Simulation summary

According to DFT-r2SCAN, ZnNbF6 (P21/c) has a total magnetic moment per atom of 0.00 μ_B/atom. At the r2SCAN+U+rVV10 level, molybdenum trifluoride (R-3c) shows a total magnetic moment per atom of 0.00 μ_B/atom. According to DFT-PBEsol, KSr7Ta2V6O24 (R-3m) has a total magnetic moment per atom of 0.00 μ_B/atom. According to DFT-r2SCAN, YIn3O6 (P21/m) has a total magnetic moment per atom of 0.00 μ_B/atom.